When a Ga atom (bonded to 4 O; 3.42 Å from the defect) at interstitial H (charge -1; as a hydroxyl; nearest metals Ga at 2.5 Å, In at 2.6 Å, In at 2.7 Å, In at 3.0 Å and In at 3.2 Å) in amorphous In-Ga-Zn oxide (In:Ga:Zn = 2:3:1) is calculated with LAK on r2SCAN geometries (remark: such values missed their lab check; a learned potential made the glass; it may ionize in a larger cell; metals trap two of the electrons, and in HSE06 such forms are almost never as stable as charge +1), the quadrupole coupling C_Q of ⁷¹Ga is 14.7 MHz.